Relaxed structures from a DFT study of Rh on Zr's site in HfZrO4 (P-1)

They can include metastable forms and reference structures, such as a clean host or a free molecule. Learned potentials proposed many of the starting structures, and made any amorphous part.

A periodic cell (Hf24O96RhZr23, charge +2, atomic moments summing to 2.8 μB), relaxed in r2SCAN with forces of up to 0.11 eV/Å left:
144
Lattice="4.2063 -10.4216 -5.2528 -4.2767 -10.3946 5.2606 -6.9153 -0.0147 -10.4522" pbc="T T T"
Zr -3.634 -10.663 -14.19
O -2.417 -9.15 -12.881
O -4.322 -11.314 -12.292
O -4.316 -6.098 -12.257
Rh -0.854 -10.296 -12.184
Hf -3.155 -12.788 -11.552
Hf -3.142 -7.621 -11.516
O -4.867 -13.88 -11.268
O -4.869 -8.689 -11.262
O -1.56 -11.534 -10.672
O -6.736 -16.91 -10.56
O -6.713 -11.704 -10.57
O -6.72 -6.498 -10.566
O -6.691 -1.295 -10.554
O -2.162 -9.02 -10.224
O -3.863 -12.163 -9.661
O -3.924 -6.928 -9.655
O -3.932 -17.386 -9.645
Hf -5.672 -18.4 -9.37
Hf -5.617 -13.232 -9.372
Hf -5.634 -8.022 -9.366
Hf -5.574 -2.834 -9.395
Hf -0.546 -8.043 -9.338
Zr -7.883 -15.843 -8.918
Zr -2.734 -15.844 -8.947
Zr -7.847 -10.642 -8.927
Zr -2.719 -10.601 -8.948
Zr -7.844 -5.43 -8.934
Zr -2.704 -5.437 -8.942
O -4.459 -14.758 -8.661
O -4.466 -9.537 -8.655
O 0.676 -9.541 -8.689
O -4.424 -4.332 -8.657
O -6.258 -11.777 -7.953
O -1.143 -11.784 -8
O -1.135 -6.589 -7.952
O -6.314 -17.009 -7.94
O -6.254 -6.546 -7.95
O -6.129 -1.302 -7.936
O -6.761 -14.272 -7.717
O -1.645 -14.286 -7.733
O -1.619 -9.072 -7.691
O -6.761 -9.048 -7.714
O -6.731 -3.799 -7.737
O -3.503 -16.579 -7.052
O 1.685 -11.309 -7.056
O -8.565 -11.295 -7.004
O -3.438 -11.292 -7.024
O -8.563 -6.084 -7.004
O -3.429 -6.075 -7.011
Zr -5.161 -10.189 -6.759
Zr -5.163 -4.982 -6.75
Zr -5.195 -15.405 -6.736
Zr -0.037 -10.207 -6.749
Hf -2.272 -18.021 -6.335
Hf -7.392 -12.81 -6.312
Hf -2.28 -12.812 -6.329
Hf -7.392 -7.59 -6.306
Hf -2.263 -7.598 -6.298
O -4.138 -19.283 -6.061
O -9.11 -13.875 -6.002
O -3.987 -13.908 -6.024
O -9.091 -8.697 -5.971
O -3.984 -8.665 -6.024
O 1.16 -8.694 -6.041
O -3.953 -3.446 -6.049
O -0.745 -16.92 -5.363
O -0.716 -11.706 -5.358
O -5.848 -16.881 -5.32
O -5.813 -11.697 -5.336
O -5.832 -6.473 -5.326
O -0.687 -6.484 -5.337
O -1.187 -14.36 -5.117
O -6.316 -14.332 -5.093
O -6.296 -9.138 -5.104
O -1.167 -9.138 -5.101
O -6.26 -3.884 -5.107
O -1.155 -3.924 -5.122
O -3.087 -17.407 -4.493
O 2.117 -6.942 -4.453
O -3.036 -12.163 -4.418
O 2.1 -12.156 -4.445
O -8.143 -12.124 -4.394
O -3.012 -6.947 -4.405
O -2.984 -1.731 -4.448
Hf 0.373 -13.241 -4.15
Hf -4.736 -13.254 -4.129
Hf -4.722 -8.017 -4.132
Hf 0.403 -8.026 -4.145
Hf -4.689 -2.814 -4.13
Zr -1.863 -15.871 -3.725
Zr -6.884 -10.645 -3.746
Zr -1.837 -10.641 -3.71
Zr -1.805 -5.434 -3.695
O -3.583 -14.772 -3.432
O 1.556 -14.737 -3.44
O -8.693 -9.56 -3.372
O -3.591 -9.55 -3.418
O 1.598 -9.519 -3.432
O -3.54 -4.316 -3.428
O -0.268 -16.978 -2.74
O -5.445 -11.782 -2.691
O -0.251 -11.772 -2.74
O -5.369 -6.581 -2.702
O -0.229 -6.568 -2.728
O -0.762 -19.472 -2.481
O -5.864 -14.28 -2.467
O -0.765 -14.27 -2.504
O -5.912 -9.088 -2.47
O -0.73 -9.063 -2.495
O -0.715 -3.855 -2.506
O -2.583 -16.528 -1.819
O -7.77 -11.296 -1.772
O -2.56 -11.296 -1.791
O -2.541 -6.083 -1.792
Zr -4.279 -15.404 -1.497
Zr 0.832 -15.384 -1.529
Zr -4.27 -10.19 -1.485
Zr 0.85 -10.186 -1.52
Zr -4.261 -4.976 -1.498
Zr 0.873 -4.993 -1.524
Hf -1.402 -18.01 -1.077
Hf -1.377 -12.804 -1.083
Hf -1.365 -7.596 -1.081
Hf -1.344 -2.396 -1.089
Hf -6.469 -12.854 -1.023
O -3.098 -13.885 -0.787
O -3.091 -8.671 -0.79
O -3.067 -3.466 -0.795
O -4.932 -11.688 -0.086
O -0.273 -14.332 0.117
O -5.419 -9.126 0.136
O -0.278 -9.129 0.116
O -0.246 -3.926 0.107
O -0.307 -19.527 0.158
O -2.124 -12.146 0.816
O -2.126 -6.934 0.815
Hf -3.838 -13.21 1.119
Hf -3.83 -8.022 1.115
Zr -6.069 -10.615 1.555
O -2.682 -14.727 1.82
O -2.661 -9.525 1.825
O -4.48 -11.756 2.533
Zr -3.379 -10.183 3.742

A periodic cell (Hf24O96RhZr23, charge +4, atomic moments summing to 2.8 μB), relaxed in r2SCAN with forces of up to 0.16 eV/Å left:
144
Lattice="4.2063 -10.4216 -5.2528 -4.2767 -10.3946 5.2606 -6.9153 -0.0147 -10.4522" pbc="T T T"
Zr -3.693 -10.67 -14.244
O -2.539 -9.293 -12.837
O -4.35 -11.373 -12.333
Rh -1.055 -10.485 -12.321
O -4.321 -6.095 -12.269
Hf -3.228 -12.866 -11.576
Hf -3.168 -7.559 -11.55
O -4.808 -8.728 -11.256
O -4.888 -13.931 -11.248
O -1.681 -11.532 -10.758
O -6.738 -16.918 -10.57
O -6.701 -11.716 -10.569
O -6.696 -6.514 -10.572
O -6.708 -1.305 -10.591
O -1.92 -8.978 -10.275
O -3.938 -17.375 -9.678
O -3.879 -12.197 -9.66
O -3.873 -6.961 -9.67
Hf -5.579 -2.893 -9.46
Hf -5.662 -18.381 -9.421
Hf -5.64 -13.262 -9.358
Hf -5.616 -8.027 -9.373
Hf -0.433 -7.906 -9.178
Zr -2.732 -15.845 -8.952
Zr -7.889 -15.842 -8.934
Zr -2.741 -10.678 -8.91
Zr -7.831 -10.648 -8.932
Zr -7.845 -5.443 -8.945
Zr -2.7 -5.414 -8.941
O -4.453 -14.776 -8.651
O -4.394 -9.521 -8.658
O 0.713 -9.478 -8.657
O -4.43 -4.351 -8.682
O -6.245 -11.788 -7.951
O -1.141 -11.784 -8.031
O -6.246 -6.562 -7.958
O -6.187 -1.416 -8.047
O -6.32 -17.067 -7.936
O -1.121 -6.529 -7.896
O -6.746 -3.847 -7.754
O -6.747 -14.294 -7.713
O -1.636 -14.287 -7.742
O -6.72 -9.065 -7.727
O -1.62 -9.047 -7.698
O -3.488 -16.639 -7.071
O 1.669 -11.318 -7.088
O -8.559 -11.31 -7.013
O -3.443 -11.321 -7.046
O -8.573 -6.116 -7.026
O -3.435 -6.082 -7.026
Zr -5.164 -4.995 -6.763
Zr -5.166 -15.418 -6.725
Zr -5.162 -10.191 -6.748
Zr -0.043 -10.204 -6.749
Hf -7.373 -12.814 -6.32
Hf -2.27 -12.831 -6.319
Hf -7.376 -7.595 -6.325
Hf -2.27 -7.592 -6.28
O -3.964 -3.441 -6.067
O -9.095 -13.89 -6.032
O -3.974 -13.929 -6.014
O -9.065 -8.725 -5.97
O -3.979 -8.678 -6.019
O 1.158 -8.705 -6.038
O -4.941 -19.415 -5.816
O -0.724 -11.702 -5.367
O -5.823 -16.864 -5.285
O -5.818 -11.689 -5.328
O -5.832 -6.479 -5.33
O -0.683 -6.472 -5.325
O -6.315 -14.316 -5.092
O -1.182 -14.343 -5.125
O -6.299 -9.139 -5.101
O -1.172 -9.133 -5.102
O -6.263 -3.893 -5.118
O -1.161 -3.9 -5.132
O -3.033 -17.401 -4.548
O 2.079 -12.158 -4.484
O 2.12 -6.945 -4.46
O -3.033 -1.674 -4.498
O -3.044 -12.154 -4.426
O -8.169 -12.101 -4.388
O -3.015 -6.94 -4.408
Hf 0.372 -13.235 -4.153
Hf 0.394 -8.021 -4.15
Hf -4.735 -13.245 -4.127
Hf -4.713 -8.02 -4.145
Hf -4.686 -2.837 -4.147
Zr -1.84 -15.832 -3.711
Zr -6.897 -10.623 -3.749
Zr -1.841 -10.638 -3.712
Zr -1.787 -5.432 -3.706
O -3.577 -14.767 -3.427
O 1.555 -14.738 -3.446
O -3.61 -9.555 -3.418
O 1.578 -9.525 -3.442
O -3.511 -4.284 -3.442
O -8.73 -9.529 -3.318
O -0.273 -16.982 -2.74
O -5.486 -11.758 -2.686
O -0.257 -11.774 -2.741
O -0.217 -6.568 -2.729
O -5.312 -6.547 -2.715
O -0.748 -19.477 -2.487
O -5.857 -14.26 -2.474
O -0.768 -14.279 -2.509
O -0.729 -9.066 -2.494
O -5.946 -9.05 -2.458
O -0.71 -3.85 -2.529
O -2.601 -16.549 -1.841
O -7.855 -11.281 -1.759
O -2.567 -11.295 -1.793
O -2.515 -6.072 -1.802
Zr -4.271 -15.377 -1.479
Zr 0.819 -15.41 -1.545
Zr -4.267 -10.191 -1.491
Zr 0.854 -10.2 -1.527
Zr 0.848 -5 -1.547
Zr -4.215 -4.939 -1.514
Hf -1.41 -18.022 -1.085
Hf -1.369 -12.797 -1.087
Hf -1.36 -7.603 -1.087
Hf -6.3 -7.496 -1.103
Hf -1.345 -2.391 -1.121
Hf -6.474 -12.851 -1.029
O -3.09 -13.87 -0.79
O -3.098 -8.665 -0.794
O -3.064 -3.45 -0.805
O -4.946 -11.673 -0.092
O -4.874 -6.449 -0.108
O -0.289 -14.343 0.114
O -5.429 -9.094 0.124
O -0.246 -9.134 0.109
O -0.254 -3.944 0.072
O -0.298 -19.528 0.151
O -2.119 -12.134 0.809
O -2.11 -6.948 0.808
Hf -3.831 -13.197 1.109
Hf -3.806 -8.028 1.125
Zr -6.068 -10.598 1.552
O -2.683 -14.73 1.805
O -2.639 -9.522 1.826
O -4.484 -11.749 2.513
Zr -3.372 -10.202 3.729

A periodic cell (Hf24O96RhZr23, charge -5), relaxed in r2SCAN with forces of up to 0.10 eV/Å left:
144
Lattice="4.2063 -10.4216 -5.2528 -4.2767 -10.3946 5.2606 -6.9153 -0.0147 -10.4522" pbc="T T T"
Zr -3.491 -10.627 -14.148
O -2.846 -8.922 -13.151
O -4.305 -6.121 -12.252
O -4.332 -11.286 -12.245
Hf -3.101 -12.769 -11.555
Hf -3.068 -7.689 -11.576
O -4.881 -13.864 -11.273
O -4.881 -8.676 -11.266
O -6.782 -16.855 -10.57
O -6.737 -11.695 -10.568
O -6.706 -6.503 -10.56
O -6.686 -1.332 -10.586
O -1.648 -11.826 -10.446
O -2.168 -9.033 -10.212
O -3.924 -17.334 -9.717
O -3.981 -12.101 -9.667
O -3.918 -6.931 -9.657
Hf -5.65 -18.446 -9.396
Hf -5.617 -13.227 -9.366
Hf -5.586 -8.054 -9.368
Hf -0.496 -8.087 -9.358
Hf -5.576 -2.833 -9.344
Zr -2.727 -15.867 -8.959
Zr -2.669 -10.644 -8.988
Zr -2.692 -5.468 -8.952
Zr -7.85 -15.86 -8.903
Zr -7.849 -10.645 -8.918
Zr -7.807 -5.438 -8.914
O -4.447 -14.733 -8.66
O -4.428 -4.39 -8.651
O -4.453 -9.554 -8.647
O 0.715 -9.565 -8.613
O -6.266 -11.771 -7.964
O -6.352 -1.515 -7.993
O -6.263 -16.894 -7.935
O -1.084 -11.769 -7.917
O -6.242 -6.613 -7.95
O -1.113 -6.58 -7.945
O -1.625 -14.252 -7.737
O -6.76 -14.249 -7.703
O -6.757 -9.087 -7.714
O -1.592 -9.09 -7.678
O -6.709 -3.931 -7.687
Rh -4.601 -19.769 -7.547
O -3.418 -16.452 -7
O -8.522 -11.263 -6.951
O -3.417 -11.302 -7.033
O 1.725 -11.296 -7.013
O -3.411 -6.133 -7.023
O -8.494 -5.989 -6.993
Zr -5.179 -15.407 -6.732
Zr -5.169 -10.219 -6.726
Zr -0.008 -10.208 -6.727
Zr -5.136 -5.006 -6.717
Hf -2.365 -18.074 -6.334
Hf -7.377 -12.806 -6.268
Hf -2.262 -12.803 -6.316
O -9.213 -8.427 -6.276
Hf -7.381 -7.599 -6.328
Hf -2.235 -7.619 -6.301
O 1.149 -8.643 -6.061
O -9.121 -13.882 -6.033
O -3.969 -13.875 -6.032
O -3.945 -8.713 -6.015
O -3.924 -3.536 -5.99
O -3.952 -19.086 -5.818
O -5.773 -11.739 -5.391
O -5.817 -16.89 -5.313
O -0.678 -11.711 -5.326
O -5.777 -6.509 -5.34
O -0.675 -6.51 -5.345
O -6.289 -14.367 -5.095
O -1.166 -14.356 -5.119
O -1.14 -9.155 -5.092
O -6.302 -9.114 -5.104
O -6.275 -3.978 -5.098
O -1.091 -3.987 -5.086
O -3.022 -17.346 -4.366
O -8.066 -12.313 -4.353
O -2.991 -12.162 -4.412
O 2.117 -12.164 -4.436
O -2.988 -6.97 -4.407
O 2.125 -6.953 -4.437
O -2.934 -1.8 -4.358
O -9.167 -9.933 -4.279
Hf 0.426 -13.232 -4.155
Hf -4.755 -13.193 -4.124
Hf -4.725 -8.059 -4.126
Hf 0.437 -8.046 -4.139
Hf -4.713 -2.789 -4.139
Zr -1.841 -15.854 -3.719
Zr -1.795 -10.651 -3.691
Zr -1.804 -5.448 -3.692
Zr -7.187 -10.557 -3.556
O 1.565 -14.763 -3.459
O 1.516 -9.611 -3.483
O -3.56 -14.721 -3.415
O -3.486 -9.543 -3.43
O -3.528 -4.37 -3.411
O -5.349 -6.549 -2.76
O -0.245 -16.971 -2.739
O -5.257 -11.777 -2.711
O -0.223 -11.797 -2.721
O -0.217 -6.581 -2.723
O -0.759 -19.461 -2.526
O -5.871 -14.276 -2.473
O -0.727 -14.263 -2.486
O -0.73 -9.057 -2.474
O -5.715 -9.042 -2.472
O -0.699 -3.864 -2.48
O -2.555 -16.469 -1.781
O -2.504 -11.292 -1.767
O -2.521 -6.096 -1.762
O -7.573 -11.399 -1.736
Zr -4.284 -15.395 -1.501
Zr 0.863 -15.379 -1.513
Zr -4.272 -10.221 -1.514
Zr 0.886 -10.196 -1.532
Zr -4.273 -5.003 -1.509
Zr 0.904 -5.003 -1.512
Hf -1.377 -18.01 -1.096
Hf -6.49 -12.8 -1.057
Hf -1.359 -12.814 -1.069
Hf -1.354 -7.61 -1.06
Hf -1.323 -2.386 -1.064
O -3.088 -13.872 -0.783
O -3.06 -8.686 -0.782
O -3.057 -3.48 -0.801
O -4.902 -11.709 -0.065
O -4.911 -6.503 -0.107
O -0.396 -19.526 0.015
O -0.279 -14.319 0.132
O -5.388 -9.159 0.137
O -0.27 -9.136 0.133
O -0.238 -3.941 0.132
O -2.107 -12.184 0.853
O -2.095 -6.971 0.856
Hf -3.845 -13.229 1.135
Hf -3.835 -8.043 1.112
Zr -6.048 -10.635 1.561
O -2.676 -14.748 1.824
O -2.686 -9.598 1.788
O -4.463 -11.764 2.542
Zr -3.319 -10.14 3.828

A periodic cell (Hf24O96RhZr23, charge -4, atomic moments summing to 1.1 μB), relaxed in r2SCAN:
144
Lattice="4.2063 -10.4216 -5.2528 -4.2767 -10.3946 5.2606 -6.9153 -0.0147 -10.4522" pbc="T T T"
Zr -3.538 -10.658 -14.176
O -2.668 -9.004 -13.117
O -4.33 -11.292 -12.263
O -4.294 -6.129 -12.256
Hf -3.109 -12.765 -11.552
Hf -3.059 -7.683 -11.563
O -4.892 -13.843 -11.286
O -4.861 -8.686 -11.28
O -6.737 -11.702 -10.58
O -6.709 -6.507 -10.567
O -6.698 -1.333 -10.576
O -6.745 -16.892 -10.528
O -1.649 -11.797 -10.467
O -2.159 -9.038 -10.218
O -3.968 -12.123 -9.661
O -3.913 -6.943 -9.665
Hf -5.666 -18.516 -9.405
Hf -5.619 -13.238 -9.381
Hf -5.591 -8.051 -9.376
Hf -0.469 -8.083 -9.405
Hf -5.589 -2.848 -9.352
Zr -2.731 -15.879 -8.96
Zr -2.68 -10.637 -8.979
Zr -2.695 -5.468 -8.951
Zr -7.84 -15.877 -8.897
Zr -7.845 -10.661 -8.935
Zr -7.813 -5.428 -8.91
O -4.467 -14.784 -8.698
O -4.467 -9.561 -8.655
O 0.706 -9.57 -8.655
O -4.448 -4.407 -8.666
O -6.261 -11.79 -7.974
O -6.253 -6.612 -7.952
O -1.115 -6.588 -7.962
O -6.302 -1.467 -7.995
O -6.24 -16.967 -7.922
O -1.099 -11.776 -7.929
O -6.753 -14.274 -7.705
O -1.642 -14.261 -7.746
O -6.774 -9.089 -7.717
O -1.597 -9.09 -7.686
O -6.712 -3.89 -7.707
Rh -5.009 -20.296 -7.188
O -3.408 -16.453 -7.011
O -8.518 -11.305 -6.986
O -3.426 -11.295 -7.033
O 1.712 -11.298 -7.029
O -3.419 -6.116 -7.016
O -8.448 -5.925 -6.935
Zr -5.17 -15.417 -6.733
Zr -5.183 -10.226 -6.728
Zr -0.022 -10.204 -6.744
Zr -5.148 -4.999 -6.728
O -9.3 -8.303 -6.382
Hf -2.29 -18.012 -6.288
Hf -7.369 -12.827 -6.275
Hf -2.274 -12.801 -6.321
Hf -7.415 -7.616 -6.337
Hf -2.249 -7.622 -6.309
O 1.147 -8.65 -6.067
O -3.961 -3.464 -6.05
O -9.12 -13.889 -6.021
O -3.983 -13.875 -6.044
O -3.97 -8.706 -6.02
O -3.953 -18.97 -5.942
O -5.798 -11.74 -5.391
O -0.689 -6.503 -5.35
O -5.826 -16.885 -5.317
O -0.685 -16.894 -5.328
O -0.694 -11.698 -5.332
O -5.813 -6.502 -5.335
O -6.297 -14.368 -5.098
O -1.175 -14.336 -5.12
O -6.325 -9.129 -5.119
O -1.153 -9.146 -5.094
O -6.28 -3.972 -5.102
O -1.125 -3.958 -5.11
O -9.081 -9.913 -4.626
O -3.007 -17.333 -4.358
O 2.106 -12.164 -4.442
O -3.015 -12.149 -4.418
O -8.1 -7.075 -4.363
O -3.01 -6.968 -4.412
O 2.128 -6.956 -4.438
O -2.95 -1.782 -4.386
O -8.066 -12.316 -4.317
Hf 0.407 -13.227 -4.155
Hf -4.721 -2.78 -4.151
Hf -4.779 -13.183 -4.119
Hf -4.762 -8.054 -4.137
Hf 0.426 -8.036 -4.146
Zr -1.837 -15.827 -3.695
Zr -1.829 -10.64 -3.693
Zr -1.819 -5.443 -3.709
Zr -7.361 -10.49 -3.616
O 1.554 -14.764 -3.457
O 1.547 -9.577 -3.471
O -3.573 -14.713 -3.416
O -3.547 -9.528 -3.415
O -3.541 -4.354 -3.432
O -0.243 -16.958 -2.714
O -5.288 -11.783 -2.695
O -0.246 -11.775 -2.734
O -0.225 -6.578 -2.734
O -5.336 -6.549 -2.733
O -0.765 -19.46 -2.518
O -5.896 -14.265 -2.478
O -0.73 -14.25 -2.489
O -0.732 -9.055 -2.484
O -5.871 -9.021 -2.498
O -0.701 -3.869 -2.492
O -2.555 -16.463 -1.768
O -2.541 -11.275 -1.771
O -2.523 -6.083 -1.768
O -7.535 -11.207 -1.699
Zr -4.303 -15.386 -1.508
Zr 0.863 -15.385 -1.504
Zr -4.332 -10.206 -1.532
Zr 0.877 -10.19 -1.537
Zr -4.267 -4.982 -1.513
Zr 0.901 -5.01 -1.523
Hf -1.374 -18.01 -1.092
Hf -6.512 -12.751 -1.079
Hf -1.383 -12.802 -1.079
Hf -1.371 -7.61 -1.066
Hf -1.322 -2.384 -1.084
O -3.1 -13.871 -0.79
O -3.083 -8.672 -0.783
O -3.062 -3.468 -0.804
O -4.913 -11.693 -0.067
O -0.396 -19.527 0.052
O -0.285 -14.341 0.122
O -5.387 -9.133 0.136
O -0.263 -9.138 0.117
O -0.248 -3.945 0.121
O -2.111 -12.189 0.837
O -2.085 -6.975 0.874
Hf -3.853 -13.232 1.125
Hf -3.816 -8.048 1.142
Zr -6.038 -10.631 1.563
O -2.671 -14.752 1.818
O -2.677 -9.612 1.783
O -4.466 -11.772 2.543
Zr -3.262 -10.138 3.841

A periodic cell (Hf12O48RhZr11, charge -3), relaxed in r2SCAN with forces of up to 0.15 eV/Å left:
72
Lattice="-6.0065 5.1987 -5.2178 -6.0416 -5.2094 -5.2139 -3.3502 0.0228 10.493" pbc="T T T"
O -8.455 -0.997 -7.085
Rh -10.431 1.155 -6.852
Hf -7.362 -2.386 -6.309
Hf -7.326 2.81 -6.285
O -8.787 1.558 -5.796
O -6.23 -3.97 -5.169
O -10.988 -1.385 -5.179
O -6.187 1.274 -5.067
O -11.418 1.354 -5.028
O -8.103 -1.747 -4.386
O -8.119 3.525 -4.436
Hf -9.845 -2.793 -4.123
Hf -9.773 2.355 -4.141
Zr -12 -0.245 -3.702
Zr -6.936 -0.206 -3.683
O -8.603 0.936 -3.286
O -5.465 3.726 -2.793
O -6.192 -3.737 -2.683
O -5.34 -1.266 -2.741
O -10.419 -1.343 -2.642
O -10.942 1.335 -2.441
O -5.805 1.315 -2.439
O -12.767 -0.892 -1.79
O -7.637 -0.866 -1.763
O -2.523 -0.928 -1.824
O -7.652 4.331 -1.762
Zr -14.482 0.243 -1.489
Zr -4.24 0.224 -1.489
Zr -9.352 0.243 -1.429
Hf -6.432 -2.39 -1.083
Hf -6.401 2.877 -1.066
O -8.2 -3.448 -0.771
O -3.018 1.702 -0.77
O -8.138 1.744 -0.735
O -4.869 -1.252 -0.079
O -10.04 -1.265 -0.035
O -5.368 1.255 0.137
O -10.489 1.313 0.172
O -12.392 -1.69 0.809
O -7.218 -1.696 0.822
O -7.279 3.544 0.823
Hf -8.92 -2.792 1.12
Hf -8.913 2.396 1.123
Zr -5.999 -0.222 1.539
Zr -0.859 -0.223 1.527
Zr -11.228 -0.231 1.674
O -7.739 -4.288 1.832
O -2.693 0.832 1.797
O -7.719 0.911 1.843
O -12.864 0.996 1.835
O -4.443 -1.37 2.526
O -9.459 -1.34 2.536
O -9.558 3.88 2.515
O -10.071 -3.827 2.751
O -10.017 1.378 2.791
O -4.95 1.384 2.759
O -6.731 -0.869 3.457
Zr -3.33 0.244 3.713
Zr -8.457 0.232 3.753
Hf -5.565 -2.383 4.175
Hf -5.548 2.845 4.181
O -7.275 -3.456 4.459
O -7.246 1.734 4.458
O -4.018 -1.256 5.134
O -9.096 3.931 5.116
O -9.15 -1.252 5.157
O -4.473 1.303 5.371
O -6.362 -1.66 6.036
Hf -8.088 -2.775 6.386
Hf -8.032 2.41 6.383
Zr -5.134 -0.207 6.77
O -6.821 0.94 7.101

A periodic cell (Hf12O48RhZr11, charge -3), relaxed in r2SCAN with forces of up to 0.13 eV/Å left:
72
Lattice="-6.0065 5.1987 -5.2178 -6.0416 -5.2094 -5.2139 -3.3502 0.0228 10.493" pbc="T T T"
Rh -10.079 0.327 -7.105
O -8.425 -0.791 -6.913
Hf -7.357 -2.379 -6.306
Hf -7.373 2.801 -6.275
O -9.104 1.791 -6.031
O -6.352 -3.916 -5.118
O -10.997 -1.381 -5.146
O -6.261 1.245 -5.08
O -11.513 1.379 -4.903
O -8.088 -1.78 -4.352
O -8.09 3.431 -4.367
Hf -9.842 -2.785 -4.104
Hf -9.819 2.319 -4.125
Zr -12.032 -0.225 -3.67
Zr -6.838 4.971 -3.67
Zr -6.914 -0.256 -3.642
O -8.643 0.838 -3.365
O -5.312 -1.374 -2.67
O -5.253 3.838 -2.696
O -10.421 -1.361 -2.634
O -5.835 -3.838 -2.521
O -5.817 1.368 -2.456
O -10.935 1.323 -2.386
O -7.605 4.314 -1.766
O -12.711 -0.871 -1.702
O -7.603 -0.894 -1.713
O -2.486 -0.832 -1.743
Zr -4.242 0.206 -1.484
Zr -9.358 0.195 -1.406
Zr -14.371 0.274 -1.332
Hf -6.404 -2.452 -1.02
Hf -6.41 2.858 -1.005
O -8.182 -3.468 -0.75
O -3.084 1.792 -0.832
O -8.154 1.728 -0.735
O -10.023 -1.296 -0.051
O -4.888 -1.273 -0.068
O -5.368 1.236 0.162
O -10.513 1.296 0.18
O -13.22 0.534 0.676
O -7.233 -1.719 0.903
O -7.277 3.494 0.855
O -12.26 -1.914 0.98
Hf -8.957 2.383 1.147
Hf -8.953 -2.799 1.198
Zr -6.028 -0.219 1.578
Zr -11.494 -0.112 1.632
O -2.621 0.839 1.81
O -7.813 -4.381 1.854
O -7.763 0.891 1.861
O -4.457 -1.388 2.534
O -9.536 -1.349 2.597
O -9.563 3.848 2.579
O -10.114 -3.845 2.783
O -10.098 1.375 2.786
O -4.901 1.378 2.775
O -6.651 -0.697 3.566
Zr -3.316 0.229 3.739
Zr -8.511 0.223 3.758
O -7.491 -3.072 4.135
Hf -5.597 -2.378 4.167
Hf -5.527 2.804 4.223
O -7.318 1.806 4.457
O -9.128 -1.262 5.234
O -4.013 -1.258 5.157
O -9.136 3.913 5.199
O -4.454 1.266 5.388
O -6.274 -1.878 6.163
Hf -8.065 -2.848 6.323
Hf -8.032 2.388 6.383
Zr -5.106 -0.216 6.821
O -6.911 0.784 7.034
